Computed values

Formula  Symmetry  Case  Method  Remark  Lowest plasmon energy ħω_p (highest-conductivity or averaged polarization) [eV]
fluorite-type PtGa2  Fm-3m  wavelength: 633, thickness: 10  PBEsol, for the best-conducting or the mean polarisation  above a zero of ε1 at 2.69 eV that is too damped to count  14.48
CaPd4In3  Im-3m  wavelength: 633, thickness: 10  PBE, for the best-conducting or the mean polarisation  -  11.14
LuCd2  P6/mmm  wavelength: 830, thickness: 10  r2SCAN+rVV10, for the best-conducting or the mean polarisation  -  5.30
YCo2SnC  Cmcm  -  r2SCAN, for the best-conducting or the mean polarisation  -  16.40